Pt3In7 in Im-3m, Pt 4f core level, reference: platinum, in space group 225 by r2SCAN -> BE relative to E$_{F}$ 71.93 eV, core-level binding energy shift 0.86 eV, ΔBE (initial-state contribution) 0.12 eV, final-state contribution to the core-level shift 0.74 eV
monoclinic BaLaZrN$_{3}$ (barium lanthanum zirconium nitride) in P2$_{1}$/m by r2SCAN -> one-dimensional rms displacement of Ba atoms at 298 K 0.086 Å, one-dimensional rms displacement of La atoms at 298 K 0.074 Å, one-dimensional rms displacement of Zr atoms at 298 K 0.067 Å, one-dimensional rms displacement of N atoms at 298 K 0.093 Å
monoclinic BaZrF$_{6}$ (barium zirconium fluoride) in P2$_{1}$/c by r2SCAN -> high-frequency edge of the phonon DOS 586 cm⁻¹, frequency of the highest longitudinal optical (LO) mode at the Γ point 586 cm⁻¹, phonon band centre 262 cm⁻¹, Debye characteristic temperature from the first moment of the phonon spectrum 504 K, widest phononic band gap 15 cm⁻¹, zero-point vibrational energy 48.8 meV atom⁻¹
ZnMnAl4Se8 in P-4, at 300 K by r2SCAN+rVV10 -> lattice thermal conductivity along the a axis 6.5 W/m-K, lattice thermal conductivity κ$_{l}$ in the b direction 6.5 W/m-K, lattice thermal conductivity along [001] 7.4 W/m-K
monoclinic Ba$_{2}$VO$_{3}$(PO$_{4}$) in Cm by HSE06 -> optical dielectric constant 2.88, refractive index n 1.70, birefringence Δn 0.023, normal-incidence reflectance below the band gap 0.067, α$_{el}$ 17.7 Å³ per formula unit
triclinic La$_{3}$Y$_{5}$O$_{12}$ (lanthanum yttrium oxide) in P1 by r2SCAN (remark: signs depend on the cell's orientation) -> Pockels coefficient r$_{11}$ 0.40 pm/V, Pockels coefficient r$_{43}$ -0.32 pm/V, Pockels coefficient r$_{22}$ 0.31 pm/V, Pockels coefficient r$_{32}$ -0.22 pm/V, Pockels coefficient r$_{13}$ 0.18 pm/V, Pockels coefficient r$_{53}$ -0.18 pm/V
triclinic La$_{2}$B$_{4}$O$_{9}$ in P$\bar{1}$, hole carriers by HSE06 with spin–orbit coupling (remark: The holes are so heavy that they may hop rather than move in bands, which the calculation assumes) -> Seebeck coefficient at 900 K and a carrier concentration of 1e+18 cm⁻³ 830 μV K⁻¹, Seebeck coefficient at 900 K and a carrier concentration of 1e+19 cm⁻³ 631 μV K⁻¹, Seebeck coefficient at 900 K and a carrier concentration of 1e+20 cm⁻³ 433 μV K⁻¹, Seebeck coefficient at 900 K and a carrier concentration of 1e+21 cm⁻³ 237 μV K⁻¹
Li4RhSbO6 in C2, at 300 K by r2SCAN -> κ$_{L}$ ∥ a (within one 100 nm grain) 3.1 W/m-K, κ$_{L}$ along b in a single 100 nm grain 2.8 W/m-K, lattice thermal conductivity along the c axis within a single 100 nm grain 2.2 W/m-K
tetragonal ordered Mg$_{0.5}$Cd$_{0.5}$Te in P$\bar{4}$m2, electron transport by r2SCAN with spin–orbit coupling -> Seebeck coefficient at 600 K and a carrier concentration of 1e+18 cm⁻³ -350 μV K⁻¹, Seebeck coefficient at 600 K and a carrier concentration of 1e+19 cm⁻³ -168 μV K⁻¹, Seebeck coefficient at 600 K and a carrier concentration of 1e+20 cm⁻³ -66 μV K⁻¹
Mg3In2Se6 in R3 by r2SCAN and r2SCAN+rVV10 (remark: signs depend on the cell's orientation) -> ionic part of the EO coefficient r$_{33}$ -0.17 pm/V, ionic part of the EO coefficient r$_{11}$ -0.15 pm/V, ionic part of the EO coefficient r$_{13}$ 0.92 pm/V, ionic part of the EO coefficient r$_{51}$ 0.08 pm/V, ionic part of the EO coefficient r$_{22}$ -0.12 pm/V, ionic part of the EO coefficient r$_{41}$ 0.10 pm/V
orthorhombic OsB$_{2}$ in Pmmn, electron transport by HSE06 with spin–orbit coupling -> Seebeck coefficient at 900 K and a carrier concentration of 1e+18 cm⁻³ -1 μV K⁻¹, Seebeck coefficient at 900 K and a carrier concentration of 1e+19 cm⁻³ -1 μV K⁻¹, Seebeck coefficient at 900 K and a carrier concentration of 1e+20 cm⁻³ -1 μV K⁻¹, Seebeck coefficient at 900 K and a carrier concentration of 1e+21 cm⁻³ -3 μV K⁻¹
orthorhombic RuSbP in Pmn2$_{1}$ by HSE06 with spin–orbit coupling -> intrinsic conductivity per unit relaxation time (σ/τ) at room temperature 1.5e-05 ×10¹⁸ per Ω m s, intrinsic conductivity per unit relaxation time (σ/τ) at T = 600 K 0.017 ×10¹⁸ per Ω m s, intrinsic conductivity per unit relaxation time (σ/τ) at T = 900 K 0.24 ×10¹⁸ per Ω m s
GeAs4S8 in F-43m by r2SCAN+rVV10 -> theoretical bandgap energy 1.02 eV
orthorhombic NaAg(NO$_{2}$)$_{2}$ in Fdd2 by r2SCAN -> max. EO coefficient r$_{ij}$ 5.73 pm/V, maximum electro-optic figure of merit n³r 35.0 pm/V, largest electro-optic n³r normalised to the permittivity along the field 8.35 pm/V
trigonal SrFeRhO$_{6}$ (strontium iron rhodium oxide) in P312 by r2SCAN+U and HSE06 -> static dielectric constant κ 16.5
Sn3TeSe8 in R-3m by r2SCAN+rVV10 -> one-dimensional rms displacement of Sn atoms at 0 K 0.040 Å, one-dimensional rms displacement of Te atoms at 0 K 0.039 Å, one-dimensional rms displacement of Se atoms at 0 K 0.045 Å
monoclinic Ba$_{3}$WO$_{6}$ (barium tungsten oxide) in C2/m by r2SCAN -> enthalpy of formation -2.91 eV/atom
Lu3BiO3 in C2/m by HSE06 with spin–orbit coupling -> intrinsic conductivity per unit relaxation time (σ/τ) at room temperature 0.0010 ×10¹⁸ per Ω m s, intrinsic conductivity per unit relaxation time (σ/τ) at T = 600 K 0.26 ×10¹⁸ per Ω m s, intrinsic conductivity per unit relaxation time (σ/τ) at T = 900 K 1.9 ×10¹⁸ per Ω m s
trigonal GeAs$_{4}$Se$_{7}$ in P$\bar{3}$m1, electron transport by HSE06 with spin–orbit coupling -> Seebeck coefficient at 900 K and a carrier concentration of 1e+18 cm⁻³ -225 μV K⁻¹, Seebeck coefficient at 900 K and a carrier concentration of 1e+19 cm⁻³ -304 μV K⁻¹, Seebeck coefficient at 900 K and a carrier concentration of 1e+20 cm⁻³ -183 μV K⁻¹, Seebeck coefficient at 900 K and a carrier concentration of 1e+21 cm⁻³ -123 μV K⁻¹
Tb7RhBr12 in R-3 by r2SCAN+rVV10 -> d$_{NN}$(Tb–Rh) 2.65 Å, d$_{NN}$(Tb–Br) 2.83 Å
monoclinic CuP$_{2}$ (copper phosphide) in P2$_{1}$/c, for T = 600 K by r2SCAN -> median mean free path of heat carriers 22 nm, v$_{median}$ of heat-carrying phonons 3.4 km s⁻¹, median lifetime of heat-carrying phonons 6.5 ps
cubic Pb$_{3}$SnTe$_{4}$ (lead tin telluride) in Pm$\bar{3}$m, hole carriers by r2SCAN with spin–orbit coupling (remark: The undoped crystal's own electrons and holes change the coefficient by 10 μV/K or more up to 10¹⁹ per cm³ at 300 K, up to 10²⁰ at 600 K and up to 10²⁰ at 900 K, and the second set's often at heavier doping and lower temperature too. Those values, of which some even have their sign reversed, hang on the overlap, and on giving electrons and holes the same relaxation time. r2SCAN can close a real gap. HSE06 gives these bands no gap) -> maximum power factor divided by relaxation time at room temperature 46 ×10¹⁰ W/(m K² s), maximum power factor divided by relaxation time at 600 K 79 ×10¹⁰ W/(m K² s), maximum power factor divided by relaxation time at 900 K 100 ×10¹⁰ W/(m K² s)
orthorhombic HfP$_{2}$ (hafnium phosphide) in Pnma, electron transport by HSE06 with spin–orbit coupling -> Seebeck coefficient at room temperature and a carrier concentration of 1e+18 cm⁻³ 1 μV K⁻¹, Seebeck coefficient at room temperature and a carrier concentration of 1e+19 cm⁻³ 1 μV K⁻¹, Seebeck coefficient at room temperature and a carrier concentration of 1e+20 cm⁻³ 0 μV K⁻¹, Seebeck coefficient at room temperature and a carrier concentration of 1e+21 cm⁻³ -6 μV K⁻¹
YF3 in Cmcm, electrons by HSE06 with spin–orbit coupling -> Seebeck coefficient at room temperature and a carrier concentration of 1e+18 cm⁻³ -544 μV K⁻¹, Seebeck coefficient at room temperature and a carrier concentration of 1e+19 cm⁻³ -347 μV K⁻¹, Seebeck coefficient at room temperature and a carrier concentration of 1e+20 cm⁻³ -162 μV K⁻¹, Seebeck coefficient at room temperature and a carrier concentration of 1e+21 cm⁻³ -50 μV K⁻¹